Simulation summary

DFT (r2SCAN) predicts that a (113) slab of CuMg9O10 (C2/m) (CuMg9O10-terminated, with CuMg9O10 beneath, from the bulk band edges) has an EA of 3.32 eV.